DFT results

| Compound | Space group | Functional | Remark | Formation energy per atom [eV/atom] | experiment |
|---|---|---|---|---|---|
| Pb2TiNbO6 | Amm2, #38 | revPBE | doubtful: it includes the strain energy of another functional's geometry | -2.06 | - |
| In4SeS3 | P-6m2, #187 | optB88-vdW | doubtful: it includes the strain energy of another functional's geometry | -0.58 | - |
| YNbSe4 | P-6m2, #187 | DFT (LDA) | - | -0.97 | - |
| 2H-GaAs | - | RPBE | - | -0.37 | GaAs (zincblende, F-43m): formation enthalpy -74.1 kJ/mol, or -0.384 eV/atom (298.15 K) |
| Sc3GaAlN5 | Cm, #8 | DFT-PBEsol | - | -1.47 | - |
| RhCo | Pm-3m | DFT-PBE | - | 0.16 | - |
| IrNi3Sn4 | R3m, #160 | DFT-PBE | - | -0.11 | - |
| WSSe | R3m, #160 | DFT-PBE | doubtful: it includes the strain energy of another functional's geometry | -0.68 | - |